Relaxed structures from a DFT study of C on Si's site next to interstitial Na in Si (Fd-3m)

They can include metastable forms and reference structures, such as a clean host or a free molecule. Learned potentials proposed many of the starting structures, and made any amorphous part.

A periodic cell (CNaSi215, charge -1), relaxed in HSE06:
217
Lattice="16.3327 0 0 0 0 16.3327 0 -16.3327 0" pbc="T T T"
Si 0.705 -15.545 0.574
Si 3.509 -2.017 0.574
Si 11.577 -15.659 0.687
Si 6.146 -15.635 0.663
Si 14.306 -12.95 0.692
Si 3.42 -12.908 0.663
Si 8.867 -12.919 0.679
Si 0.68 -10.207 0.681
Si 6.136 -10.188 0.679
Si 11.58 -10.205 0.687
Si 3.396 -7.477 0.687
Si 8.849 -7.475 0.687
Si 14.295 -7.477 0.693
Si 11.578 -4.76 0.693
Si 6.104 -4.749 0.692
Si 8.848 -2.042 0.681
Si 0.661 -4.662 0.813
Si 14.392 -2.061 0.813
Si 2.952 -16.102 1.131
Si 10.216 -14.295 2.043
Si 15.671 -14.327 2.047
Si 4.855 -14.2 2.028
Si 2.05 -11.566 2.033
Si 12.94 -11.581 2.041
Si 7.53 -11.524 2.033
Si 4.759 -8.839 2.043
Si 10.216 -8.839 2.043
Si 15.652 -8.849 2.048
Si 2.034 -6.116 2.049
Si 7.473 -6.115 2.041
Si 4.728 -3.383 2.047
Si 10.206 -3.403 2.048
Si 7.488 -0.672 2.033
Si 12.939 -0.688 2.049
Si 12.91 -6.145 2.053
Si 15.712 -3.342 2.402
Na 1.502 -1.219 2.584
Si 14.392 -15.785 3.422
Si 8.848 -15.653 3.403
Si 3.51 -15.545 3.378
Si 11.608 -12.971 3.407
Si 0.691 -12.941 3.393
Si 6.195 -12.86 3.405
Si 3.402 -10.207 3.403
Si 8.868 -10.187 3.407
Si 14.293 -10.218 3.405
Si 0.67 -7.483 3.413
Si 11.56 -7.495 3.416
Si 6.084 -7.447 3.407
Si 8.837 -4.762 3.405
Si 14.24 -4.814 3.446
Si 3.27 -4.662 3.422
Si 11.572 -2.052 3.413
Si 6.114 -2.032 3.393
C 0.224 -2.498 3.859
Si 2.036 -14.327 4.744
Si 1.681 -3.343 4.704
Si 15.712 -1.041 4.704
Si 4.728 -0.686 4.744
Si 12.996 -14.365 4.751
Si 7.483 -14.292 4.76
Si 4.762 -11.572 4.76
Si 10.22 -11.594 4.757
Si 15.657 -11.586 4.758
Si 12.918 -8.869 4.77
Si 2.035 -8.849 4.764
Si 7.461 -8.835 4.757
Si 15.619 -6.161 4.797
Si 4.69 -6.059 4.751
Si 10.186 -6.136 4.77
Si 7.469 -3.397 4.758
Si 12.894 -3.436 4.797
Si 10.206 -0.687 4.764
Si 0.661 -15.785 6.023
Si 3.27 -2.061 6.023
Si 6.104 -15.664 6.11
Si 11.578 -15.665 6.121
Si 3.391 -12.95 6.11
Si 14.3 -12.958 6.115
Si 8.848 -12.941 6.122
Si 0.678 -10.218 6.123
Si 6.113 -10.207 6.122
Si 11.562 -10.23 6.129
Si 3.39 -7.477 6.121
Si 8.825 -7.492 6.129
Si 14.269 -7.521 6.147
Si 6.097 -4.755 6.115
Si 11.534 -4.786 6.147
Si 8.837 -2.045 6.123
Si 0.637 -4.814 6.175
Si 14.24 -2.085 6.176
Si 15.665 -14.365 7.42
Si 4.69 -3.39 7.42
Si 4.758 -14.297 7.477
Si 10.215 -14.298 7.477
Si 2.042 -11.581 7.476
Si 7.486 -11.569 7.474
Si 12.935 -11.591 7.481
Si 10.2 -8.855 7.485
Si 15.646 -8.869 7.497
Si 4.757 -8.84 7.477
Si 2.03 -6.145 7.506
Si 7.463 -6.12 7.481
Si 12.916 -6.139 7.5
Si 10.186 -3.409 7.497
Si 15.619 -3.436 7.522
Si 2.034 -0.688 7.477
Si 7.473 -0.68 7.476
Si 12.91 -0.692 7.506
Si 3.396 -15.659 8.838
Si 8.849 -15.659 8.836
Si 14.295 -15.665 8.837
Si 0.676 -12.971 8.808
Si 6.125 -12.93 8.832
Si 11.569 -12.941 8.846
Si 3.396 -10.205 8.836
Si 8.842 -10.213 8.847
Si 6.114 -7.485 8.846
Si 3.39 -4.76 8.837
Si 0.67 -2.052 8.844
Si 6.084 -2.046 8.808
Si 14.287 -10.23 8.853
Si 0.667 -7.495 8.856
Si 11.558 -7.497 8.858
Si 8.825 -4.768 8.853
Si 14.269 -4.786 8.882
Si 11.56 -2.055 8.856
Si 2.04 -14.295 10.199
Si 7.493 -14.288 10.192
Si 12.939 -14.298 10.201
Si 4.767 -11.562 10.192
Si 10.211 -11.572 10.205
Si 15.659 -11.594 10.195
Si 12.931 -8.855 10.216
Si 2.04 -8.839 10.2
Si 7.483 -8.844 10.205
Si 4.757 -6.116 10.201
Si 10.2 -6.124 10.216
Si 15.646 -6.136 10.23
Si 2.035 -3.403 10.209
Si 7.461 -3.396 10.195
Si 12.918 -3.409 10.23
Si 4.759 -0.682 10.199
Si 10.216 -0.682 10.2
Si 15.652 -0.687 10.209
Si 6.136 -15.651 11.549
Si 3.404 -12.919 11.549
Si 0.676 -10.187 11.548
Si 8.868 -2.046 11.548
Si 0.68 -15.653 11.568
Si 11.58 -15.659 11.566
Si 8.85 -12.931 11.565
Si 14.293 -12.942 11.568
Si 6.123 -10.204 11.565
Si 11.569 -10.213 11.574
Si 3.396 -7.475 11.566
Si 8.842 -7.486 11.574
Si 14.287 -7.492 11.591
Si 0.678 -4.762 11.579
Si 6.113 -4.761 11.568
Si 11.562 -4.768 11.591
Si 3.402 -2.042 11.568
Si 14.293 -2.045 11.579
Si 4.774 -14.281 12.903
Si 10.224 -14.288 12.923
Si 15.655 -14.292 12.933
Si 7.49 -11.565 12.926
Si 12.941 -11.569 12.93
Si 2.05 -11.524 12.885
Si 4.767 -8.831 12.923
Si 10.211 -8.844 12.933
Si 2.042 -6.115 12.942
Si 7.486 -6.113 12.93
Si 4.762 -3.399 12.933
Si 15.657 -3.397 12.947
Si 2.05 -0.672 12.927
Si 7.53 -0.672 12.885
Si 12.94 -0.68 12.942
Si 15.659 -8.835 12.955
Si 12.935 -6.12 12.952
Si 10.22 -3.396 12.955
Si 0.678 -12.86 14.221
Si 6.194 -2.044 14.221
Si 8.867 -15.651 14.28
Si 14.306 -15.664 14.311
Si 3.42 -15.635 14.269
Si 6.13 -12.925 14.286
Si 11.584 -12.93 14.291
Si 3.404 -10.188 14.28
Si 8.85 -10.204 14.292
Si 14.293 -10.207 14.302
Si 6.125 -7.471 14.291
Si 11.569 -7.485 14.302
Si 0.676 -7.447 14.332
Si 8.848 -4.761 14.302
Si 14.3 -4.755 14.319
Si 3.391 -4.749 14.311
Si 0.69 -2.032 14.302
Si 11.608 -2.046 14.332
Si 7.513 -14.281 15.642
Si 2.055 -14.201 15.562
Si 10.224 -11.562 15.649
Si 4.774 -11.542 15.642
Si 7.493 -8.831 15.649
Si 4.854 -0.667 15.562
Si 12.938 -14.297 15.658
Si 15.655 -11.572 15.653
Si 2.04 -8.839 15.656
Si 12.939 -8.84 15.659
Si 4.758 -6.116 15.658
Si 10.215 -6.116 15.659
Si 15.665 -6.059 15.726
Si 2.036 -3.383 15.688
Si 7.483 -3.399 15.653
Si 12.996 -3.39 15.726
Si 10.216 -0.682 15.656
Si 15.671 -0.686 15.688

A periodic cell (CNaSi215, net moment 1 μB), relaxed in HSE06:
217
Lattice="16.3327 0 0 0 0 16.3327 0 -16.3327 0" pbc="T T T"
Si 0.708 -15.549 0.52
Si 3.523 -2.105 0.56
Si 11.575 -15.663 0.683
Si 6.16 -15.65 0.652
Si 14.294 -12.952 0.676
Si 3.428 -12.899 0.655
Si 8.868 -12.924 0.674
Si 0.684 -10.209 0.681
Si 6.14 -10.187 0.674
Si 11.585 -10.211 0.683
Si 3.398 -7.48 0.685
Si 8.858 -7.482 0.683
Si 14.298 -7.477 0.692
Si 6.119 -4.766 0.684
Si 11.588 -4.763 0.69
Si 8.856 -2.05 0.677
Si 0.665 -4.658 0.814
Si 14.396 -2.053 0.803
Si 2.74 -0.099 1.343
Si 10.218 -14.297 2.039
Si 15.651 -14.327 2.039
Si 4.867 -14.202 1.994
Si 2.049 -11.574 2.034
Si 12.942 -11.584 2.043
Si 7.53 -11.529 2.025
Si 4.761 -8.841 2.039
Si 10.227 -8.84 2.04
Si 15.657 -8.848 2.046
Si 2.038 -6.114 2.044
Si 7.481 -6.129 2.039
Si 10.21 -3.413 2.044
Si 7.498 -0.682 2.032
Si 12.932 -0.696 2.043
Si 12.935 -6.127 2.055
Si 4.757 -3.413 2.06
Si 15.775 -3.263 2.379
Na 0.93 -0.152 3.153
Si 14.352 -15.798 3.45
Si 8.855 -15.657 3.399
Si 3.563 -15.549 3.374
Si 0.691 -12.951 3.392
Si 11.602 -12.967 3.404
Si 6.191 -12.873 3.395
Si 3.402 -10.209 3.399
Si 8.868 -10.187 3.404
Si 14.299 -10.22 3.401
Si 0.674 -7.479 3.409
Si 11.577 -7.489 3.409
Si 6.082 -7.449 3.405
Si 8.843 -4.773 3.402
Si 14.29 -4.771 3.418
Si 3.269 -4.658 3.417
Si 11.571 -2.06 3.411
Si 6.133 -2.043 3.39
C 0.309 -2.35 3.773
Si 1.704 -3.263 4.641
Si 4.687 -6.059 4.747
Si 4.758 -0.701 4.749
Si 12.98 -14.353 4.76
Si 2.044 -14.327 4.765
Si 7.491 -14.295 4.754
Si 4.762 -11.578 4.751
Si 10.222 -11.588 4.756
Si 15.658 -11.59 4.758
Si 12.929 -8.865 4.765
Si 2.037 -8.848 4.759
Si 7.458 -8.839 4.753
Si 10.186 -6.152 4.765
Si 15.632 -6.14 4.784
Si 12.884 -3.464 4.783
Si 7.48 -3.411 4.759
Si 15.627 -1.11 4.789
Si 10.208 -0.694 4.761
Si 3.28 -2.053 6.019
Si 0.633 -15.798 6.064
Si 6.12 -15.663 6.11
Si 11.572 -15.669 6.121
Si 3.407 -12.952 6.121
Si 14.298 -12.955 6.118
Si 8.851 -12.939 6.118
Si 0.681 -10.22 6.116
Si 6.114 -10.214 6.118
Si 11.568 -10.224 6.125
Si 3.391 -7.477 6.117
Si 8.823 -7.501 6.126
Si 14.282 -7.51 6.133
Si 0.665 -4.771 6.126
Si 6.098 -4.76 6.113
Si 11.53 -4.805 6.142
Si 8.842 -2.052 6.121
Si 14.179 -2.152 6.236
Si 15.656 -14.353 7.436
Si 4.695 -3.39 7.415
Si 4.768 -14.307 7.482
Si 10.214 -14.299 7.477
Si 2.04 -11.584 7.474
Si 7.488 -11.572 7.472
Si 12.935 -11.587 7.481
Si 10.202 -8.858 7.482
Si 15.65 -8.865 7.487
Si 4.757 -8.844 7.471
Si 2.028 -6.127 7.481
Si 7.465 -6.125 7.477
Si 12.92 -6.148 7.495
Si 15.632 -3.464 7.531
Si 10.191 -3.417 7.493
Si 2.04 -0.696 7.484
Si 7.48 -0.687 7.475
Si 12.893 -0.689 7.523
Si 3.399 -15.663 8.841
Si 8.851 -15.663 8.835
Si 14.294 -15.669 8.844
Si 0.678 -12.967 8.814
Si 6.13 -12.933 8.832
Si 11.572 -12.942 8.843
Si 3.4 -10.211 8.831
Si 8.845 -10.217 8.843
Si 14.291 -10.224 8.847
Si 0.673 -7.489 8.839
Si 6.117 -7.491 8.842
Si 3.393 -4.763 8.828
Si 8.829 -4.774 8.849
Si 0.672 -2.06 8.844
Si 6.089 -2.05 8.805
Si 11.561 -7.502 8.854
Si 14.274 -4.805 8.886
Si 11.551 -2.063 8.865
Si 2.044 -14.297 10.197
Si 7.496 -14.292 10.19
Si 12.939 -14.299 10.202
Si 4.771 -11.566 10.189
Si 10.213 -11.575 10.202
Si 15.66 -11.588 10.194
Si 12.933 -8.858 10.214
Si 2.042 -8.84 10.188
Si 7.487 -8.848 10.201
Si 15.65 -6.152 10.23
Si 4.759 -6.119 10.193
Si 10.204 -6.128 10.211
Si 2.038 -3.413 10.205
Si 7.465 -3.401 10.19
Si 12.923 -3.417 10.224
Si 4.764 -0.688 10.196
Si 10.209 -0.687 10.206
Si 15.655 -0.694 10.208
Si 6.139 -15.657 11.544
Si 3.409 -12.924 11.547
Si 0.679 -10.187 11.547
Si 0.684 -15.657 11.561
Si 11.581 -15.663 11.564
Si 8.854 -12.936 11.561
Si 14.297 -12.939 11.564
Si 6.128 -10.208 11.56
Si 11.572 -10.217 11.57
Si 3.4 -7.482 11.557
Si 8.847 -7.49 11.569
Si 14.289 -7.501 11.592
Si 0.681 -4.773 11.572
Si 6.119 -4.767 11.562
Si 11.567 -4.774 11.587
Si 8.863 -2.054 11.553
Si 14.294 -2.052 11.573
Si 3.406 -2.05 11.56
Si 4.783 -14.285 12.899
Si 10.226 -14.292 12.919
Si 15.661 -14.295 12.925
Si 7.496 -11.567 12.92
Si 12.943 -11.572 12.928
Si 2.058 -11.529 12.885
Si 4.772 -8.834 12.916
Si 10.215 -8.848 12.929
Si 2.044 -6.129 12.934
Si 7.491 -6.118 12.924
Si 4.765 -3.406 12.927
Si 15.657 -3.411 12.935
Si 2.051 -0.682 12.918
Si 7.525 -0.675 12.891
Si 12.941 -0.687 12.935
Si 15.662 -8.839 12.958
Si 12.938 -6.125 12.95
Si 10.225 -3.401 12.951
Si 0.688 -12.873 14.224
Si 6.187 -2.05 14.229
Si 8.871 -15.657 14.276
Si 14.306 -15.663 14.296
Si 3.431 -15.65 14.256
Si 6.137 -12.927 14.279
Si 11.584 -12.933 14.286
Si 3.408 -10.187 14.276
Si 8.855 -10.208 14.287
Si 14.298 -10.214 14.301
Si 6.131 -7.477 14.285
Si 11.574 -7.491 14.299
Si 0.678 -7.449 14.333
Si 3.399 -4.766 14.296
Si 8.854 -4.767 14.296
Si 14.303 -4.76 14.317
Si 11.611 -2.05 14.327
Si 0.692 -2.043 14.282
Si 2.088 -14.202 15.548
Si 7.516 -14.285 15.632
Si 12.933 -14.307 15.648
Si 10.226 -11.566 15.645
Si 4.784 -11.541 15.631
Si 7.5 -8.834 15.643
Si 4.844 -0.681 15.572
Si 15.665 -11.578 15.653
Si 2.044 -8.841 15.654
Si 12.944 -8.844 15.658
Si 4.763 -6.127 15.652
Si 10.222 -6.119 15.656
Si 15.668 -6.059 15.728
Si 2.023 -3.413 15.658
Si 7.489 -3.406 15.651
Si 13 -3.39 15.72
Si 10.219 -0.688 15.651
Si 15.666 -0.701 15.658

A periodic cell (CNaSi215, charge +1), relaxed in HSE06:
217
Lattice="16.3327 0 0 0 0 16.3327 0 -16.3327 0" pbc="T T T"
Si 0.483 -15.85 0.486
Si 14.489 -1.844 0.486
Si 6.126 -15.652 0.686
Si 11.551 -15.657 0.71
Si 3.357 -12.976 0.678
Si 8.847 -12.931 0.682
Si 14.296 -12.912 0.71
Si 0.68 -10.206 0.686
Si 6.112 -10.22 0.678
Si 11.57 -10.208 0.682
Si 3.401 -7.486 0.682
Si 8.859 -7.473 0.678
Si 14.291 -7.488 0.686
Si 0.676 -4.782 0.71
Si 6.125 -4.762 0.682
Si 11.615 -4.718 0.678
Si 3.421 -2.037 0.71
Si 8.845 -2.041 0.686
Si 15.646 -14.364 1.973
Si 4.753 -14.296 2.037
Si 2.037 -11.58 2.037
Si 7.483 -11.57 2.04
Si 4.763 -8.85 2.04
Si 10.209 -8.844 2.04
Si 15.652 -8.847 2.046
Si 7.489 -6.124 2.04
Si 12.935 -6.114 2.037
Si 10.218 -3.398 2.037
Si 15.659 -3.329 1.973
Si 1.968 -0.687 1.973
Si 7.486 -0.681 2.046
Si 13.003 -0.674 1.973
Si 10.196 -14.286 2.057
Si 12.925 -11.557 2.057
Si 2.047 -6.136 2.057
Si 4.775 -3.408 2.057
Si 3.356 -15.657 3.354
Si 8.844 -15.654 3.407
Si 14.288 -15.649 3.397
Si 0.676 -12.977 3.354
Si 6.12 -12.933 3.398
Si 11.566 -12.927 3.409
Si 3.399 -10.213 3.398
Si 8.846 -10.207 3.401
Si 14.292 -10.205 3.407
Si 0.679 -7.488 3.407
Si 6.126 -7.487 3.401
Si 11.572 -7.481 3.398
Si 3.406 -4.767 3.409
Si 8.852 -4.76 3.398
Si 14.295 -4.717 3.354
Si 0.684 -2.045 3.397
Si 6.127 -2.04 3.407
Si 11.616 -2.037 3.354
Si 2.037 -14.296 4.75
Si 15.654 -11.597 4.734
Si 15.651 -6.097 4.734
Si 12.935 -3.398 4.75
Si 4.736 -0.679 4.734
Si 10.235 -0.682 4.734
Si 7.483 -14.292 4.762
Si 12.929 -14.29 4.762
Si 4.764 -11.569 4.76
Si 10.205 -11.566 4.766
Si 2.041 -8.849 4.762
Si 7.486 -8.847 4.763
Si 12.931 -8.844 4.762
Si 4.766 -6.127 4.766
Si 10.208 -6.125 4.76
Si 2.043 -3.404 4.762
Si 7.488 -3.402 4.762
Si 15.652 -0.681 4.752
Si 0.679 -15.654 6.115
Si 6.115 -15.656 6.105
Si 11.568 -15.652 6.118
Si 3.4 -12.933 6.114
Si 8.846 -12.931 6.126
Si 14.291 -12.929 6.118
Si 0.676 -10.218 6.105
Si 6.125 -10.208 6.123
Si 11.57 -10.207 6.126
Si 3.402 -7.487 6.126
Si 8.847 -7.486 6.123
Si 14.295 -7.476 6.105
Si 0.681 -4.764 6.118
Si 6.126 -4.763 6.126
Si 11.572 -4.761 6.114
Si 3.403 -2.042 6.118
Si 8.857 -2.038 6.105
Si 14.293 -2.04 6.115
Si 4.772 -14.289 7.471
Si 10.21 -14.294 7.486
Si 15.654 -14.29 7.475
Si 2.043 -11.56 7.471
Si 7.487 -11.568 7.484
Si 12.932 -11.571 7.486
Si 4.765 -8.846 7.484
Si 10.207 -8.848 7.484
Si 15.652 -8.847 7.478
Si 2.039 -6.123 7.486
Si 7.484 -6.126 7.484
Si 12.928 -6.133 7.471
Si 4.762 -3.4 7.486
Si 10.199 -3.404 7.471
Si 15.651 -3.404 7.475
Si 2.043 -0.679 7.475
Si 7.486 -0.681 7.478
Si 12.929 -0.682 7.475
Si 3.421 -15.659 8.828
Si 14.282 -15.643 8.832
Si 0.674 -12.911 8.828
Si 6.128 -12.93 8.843
Si 3.402 -10.204 8.843
Si 8.847 -10.209 8.847
Si 6.124 -7.485 8.847
Si 11.569 -7.489 8.843
Si 8.843 -4.763 8.843
Si 14.298 -4.783 8.828
Si 0.69 -2.051 8.832
Si 11.55 -2.035 8.828
Si 8.854 -15.654 8.852
Si 11.572 -12.933 8.851
Si 14.293 -10.215 8.852
Si 0.678 -7.479 8.852
Si 3.399 -4.761 8.851
Si 6.118 -2.04 8.852
Si 2.108 -14.225 10.147
Si 12.864 -3.469 10.147
Si 7.489 -14.292 10.207
Si 12.934 -14.295 10.219
Si 4.777 -11.555 10.202
Si 10.209 -11.57 10.208
Si 15.653 -11.583 10.227
Si 2.041 -8.844 10.207
Si 7.486 -8.847 10.206
Si 12.931 -8.85 10.207
Si 4.763 -6.124 10.208
Si 10.194 -6.138 10.202
Si 15.651 -6.111 10.227
Si 2.038 -3.399 10.219
Si 7.483 -3.402 10.207
Si 4.75 -0.68 10.227
Si 10.222 -0.681 10.227
Si 15.652 -0.681 10.161
Si 0.775 -15.558 11.504
Si 14.197 -2.136 11.504
Si 6.128 -15.652 11.57
Si 11.592 -15.649 11.603
Si 14.288 -12.953 11.603
Si 3.428 -12.905 11.575
Si 8.848 -12.929 11.571
Si 0.681 -10.205 11.57
Si 6.131 -10.201 11.572
Si 11.568 -10.209 11.571
Si 3.403 -7.485 11.571
Si 8.84 -7.492 11.572
Si 14.291 -7.489 11.57
Si 6.123 -4.764 11.571
Si 11.544 -4.789 11.575
Si 0.684 -4.741 11.603
Si 3.379 -2.045 11.603
Si 8.844 -2.042 11.57
Si 4.776 -14.283 12.929
Si 10.207 -14.293 12.936
Si 2.049 -11.556 12.929
Si 7.488 -11.567 12.933
Si 12.932 -11.568 12.936
Si 4.766 -8.844 12.933
Si 10.206 -8.85 12.933
Si 15.652 -8.847 12.933
Si 2.04 -6.126 12.936
Si 7.483 -6.127 12.933
Si 12.922 -6.138 12.929
Si 4.765 -3.401 12.936
Si 10.195 -3.41 12.929
Si 7.486 -0.681 12.933
Na 15.652 -0.681 12.887
Si 15.665 -14.286 13.007
Si 15.64 -3.408 13.007
Si 2.046 -0.668 13.007
Si 12.925 -0.693 13.007
Si 8.845 -15.653 14.296
Si 3.424 -15.63 14.307
Si 11.594 -12.955 14.288
Si 0.702 -12.909 14.307
Si 6.128 -12.926 14.295
Si 3.406 -10.205 14.295
Si 8.855 -10.216 14.296
Si 14.292 -10.206 14.296
Si 0.679 -7.487 14.296
Si 6.117 -7.478 14.296
Si 11.565 -7.489 14.295
Si 8.844 -4.767 14.295
Si 14.269 -4.785 14.307
Si 3.377 -4.739 14.288
Si 11.548 -2.063 14.307
Si 6.126 -2.04 14.296
Si 14.39 -15.751 14.594
Si 0.582 -1.943 14.594
Si 1.97 -14.363 15.652
Si 7.485 -14.292 15.655
Si 12.93 -14.291 15.73
Si 4.737 -11.596 15.655
Si 10.224 -11.586 15.656
Si 15.651 -11.564 15.66
Si 2.041 -8.848 15.655
Si 7.486 -8.847 15.655
Si 12.931 -8.846 15.655
Si 4.747 -6.108 15.656
Si 10.235 -6.098 15.655
Si 15.653 -6.13 15.66
Si 2.041 -3.403 15.73
Si 7.486 -3.402 15.655
Si 13.002 -3.331 15.652
Si 4.769 -0.682 15.66
Si 10.203 -0.679 15.66
C 15.652 -0.681 15.66

A periodic cell (CNaSi215, charge +1), relaxed in HSE06:
217
Lattice="16.3327 0 0 0 0 16.3327 0 -16.3327 0" pbc="T T T"
Si 14.227 -12.871 0.612
Si 0.67 -15.731 0.673
Si 6.128 -15.661 0.68
Si 11.558 -15.653 0.67
Si 3.401 -12.944 0.682
Si 8.846 -12.932 0.679
Si 0.681 -10.2 0.676
Si 6.125 -10.21 0.68
Si 11.563 -10.196 0.676
Si 3.406 -7.486 0.677
Si 8.851 -7.487 0.678
Si 14.298 -7.474 0.682
Si 6.138 -4.781 0.673
Si 11.582 -4.762 0.683
Si 3.405 -2.122 0.678
Si 8.85 -2.047 0.678
Si 14.365 -2.044 0.75
Si 0.689 -4.698 0.751
Si 15.56 -14.229 1.945
Si 4.743 -14.328 2.035
Si 10.207 -14.295 2.038
Si 2.053 -11.557 2.03
Si 7.481 -11.576 2.041
Si 12.913 -11.552 2.045
Si 4.766 -8.842 2.039
Si 10.22 -8.829 2.043
Si 15.656 -8.84 2.04
Si 2.047 -6.122 2.035
Si 7.49 -6.132 2.04
Si 12.979 -6.078 2.043
Si 4.784 -3.435 2.044
Si 10.208 -3.41 2.039
Si 7.489 -0.687 2.04
Si 12.911 -0.699 2.017
Si 1.945 -0.986 2.138
Si 15.852 -3.211 2.237
Si 3.41 -15.731 3.412
Si 8.849 -15.657 3.4
Si 14.288 -15.732 3.387
Na 0.683 -15.611 3.4
Si 6.113 -12.952 3.401
Si 11.585 -12.952 3.399
Si 0.683 -12.885 3.4
Si 3.406 -10.2 3.401
Si 8.849 -10.202 3.4
Si 14.292 -10.2 3.398
Si 0.683 -7.477 3.4
Si 6.099 -7.458 3.401
Si 11.599 -7.458 3.398
Si 8.849 -4.77 3.4
Si 3.331 -4.698 3.394
Si 14.366 -4.698 3.407
C 0.683 -2.052 3.4
Si 6.132 -2.052 3.399
Si 11.566 -2.052 3.401
Si 1.846 -3.211 4.563
Si 15.753 -0.987 4.662
Si 7.491 -14.295 4.761
Si 12.955 -14.328 4.764
Si 4.785 -11.552 4.754
Si 10.217 -11.576 4.759
Si 15.645 -11.557 4.77
Si 2.042 -8.84 4.759
Si 7.478 -8.83 4.757
Si 12.931 -8.843 4.761
Si 4.719 -6.079 4.757
Si 10.207 -6.132 4.76
Si 15.651 -6.122 4.765
Si 7.49 -3.41 4.761
Si 12.914 -3.435 4.756
Si 4.787 -0.699 4.783
Si 10.208 -0.687 4.76
Si 2.138 -14.229 4.855
Si 0.676 -4.698 6.049
Si 0.695 -15.732 6.127
Si 6.14 -15.653 6.13
Si 11.57 -15.661 6.12
Si 8.852 -12.932 6.121
Si 14.297 -12.944 6.118
Si 0.684 -10.2 6.123
Si 6.135 -10.196 6.124
Si 11.573 -10.211 6.119
Si 3.4 -7.474 6.117
Si 8.846 -7.487 6.121
Si 14.292 -7.487 6.123
Si 6.116 -4.762 6.117
Si 11.559 -4.781 6.127
Si 14.293 -2.122 6.122
Si 3.333 -2.044 6.05
Si 8.848 -2.047 6.121
Si 3.471 -12.871 6.188
Si 2.039 -6.078 7.436
Si 4.72 -3.403 7.437
Si 4.791 -14.299 7.508
Si 10.211 -14.296 7.484
Si 15.651 -14.328 7.46
Si 2.037 -11.552 7.502
Si 7.492 -11.568 7.483
Si 12.935 -11.575 7.48
Si 10.209 -8.85 7.482
Si 4.763 -8.838 7.48
Si 15.654 -8.843 7.484
Si 7.483 -6.123 7.48
Si 12.929 -6.133 7.486
Si 10.21 -3.407 7.482
Si 15.659 -3.435 7.502
Si 2.065 -0.699 7.505
Si 7.491 -0.687 7.487
Si 12.957 -0.679 7.458
Si 8.852 -15.658 8.846
Si 14.295 -15.661 8.845
Si 0.684 -12.952 8.83
Si 11.572 -12.933 8.843
Si 8.85 -10.209 8.845
Si 14.296 -10.211 8.842
Si 0.684 -7.458 8.816
Si 6.127 -7.485 8.844
Si 11.568 -7.491 8.847
Si 3.4 -4.762 8.834
Si 8.846 -4.764 8.843
Si 0.681 -2.052 8.849
Si 6.1 -2.046 8.817
Si 11.588 -2.048 8.827
Si 3.413 -15.653 8.857
Si 6.141 -12.927 8.858
Si 3.407 -10.196 8.853
Si 14.288 -4.781 8.856
Si 2.044 -14.295 10.208
Si 7.494 -14.296 10.212
Si 12.932 -14.296 10.204
Si 4.766 -11.568 10.209
Si 10.211 -11.571 10.205
Si 15.656 -11.576 10.198
Si 12.933 -8.85 10.206
Si 2.04 -8.83 10.195
Si 7.488 -8.848 10.205
Si 4.762 -6.123 10.2
Si 10.209 -6.125 10.207
Si 15.656 -6.132 10.208
Si 2.044 -3.41 10.207
Si 7.475 -3.402 10.193
Si 12.933 -3.407 10.205
Si 4.769 -0.687 10.208
Si 10.218 -0.687 10.197
Si 15.655 -0.687 10.207
Si 0.683 -15.657 11.566
Si 6.129 -15.658 11.569
Si 11.569 -15.658 11.564
Si 3.404 -12.932 11.569
Si 8.849 -12.931 11.566
Si 14.294 -12.932 11.563
Si 0.683 -10.203 11.566
Si 6.128 -10.209 11.568
Si 11.57 -10.209 11.565
Si 3.404 -7.487 11.564
Si 8.849 -7.487 11.566
Si 14.294 -7.487 11.569
Si 0.683 -4.77 11.566
Si 6.126 -4.764 11.563
Si 11.572 -4.764 11.569
Si 3.404 -2.047 11.566
Si 8.849 -2.047 11.566
Si 14.294 -2.047 11.567
Si 4.766 -14.296 12.929
Si 10.204 -14.296 12.921
Si 15.654 -14.295 12.924
Si 2.042 -11.576 12.934
Si 7.487 -11.571 12.928
Si 12.933 -11.568 12.924
Si 4.765 -8.85 12.926
Si 10.21 -8.848 12.928
Si 15.658 -8.83 12.937
Si 2.043 -6.132 12.925
Si 7.489 -6.125 12.926
Si 12.936 -6.123 12.932
Si 4.764 -3.407 12.927
Si 10.222 -3.402 12.94
Si 15.654 -3.41 12.926
Si 2.042 -0.687 12.926
Si 7.48 -0.687 12.935
Si 12.929 -0.687 12.924
Si 3.403 -15.661 14.287
Si 8.846 -15.658 14.286
Si 14.285 -15.653 14.276
Si 0.682 -12.952 14.302
Si 6.126 -12.933 14.289
Si 11.558 -12.927 14.275
Si 3.402 -10.21 14.291
Si 8.848 -10.209 14.287
Si 14.292 -10.196 14.28
Si 0.681 -7.458 14.316
Si 6.13 -7.491 14.286
Si 11.571 -7.485 14.288
Si 3.41 -4.781 14.277
Si 8.852 -4.764 14.289
Si 14.298 -4.762 14.299
Si 0.684 -2.052 14.283
Si 6.11 -2.048 14.305
Si 11.598 -2.046 14.315
Si 7.487 -14.296 15.649
Si 12.907 -14.299 15.624
Si 10.206 -11.568 15.65
Si 15.661 -11.552 15.631
Si 2.044 -8.842 15.649
Si 4.769 -6.133 15.646
Si 2.039 -3.435 15.631
Si 10.207 -0.687 15.646
Si 15.632 -0.699 15.628
Si 2.047 -14.328 15.672
Si 4.763 -11.575 15.653
Si 7.489 -8.85 15.65
Si 12.935 -8.838 15.652
Si 10.215 -6.123 15.653
Si 15.659 -6.079 15.696
Si 7.488 -3.407 15.651
Si 12.978 -3.403 15.695
Si 4.741 -0.679 15.674
